Calculated properties

DFT (r2SCAN) predicts that CdMg4Se6Zn (P1) has an electron band mass of 0.19 m_0.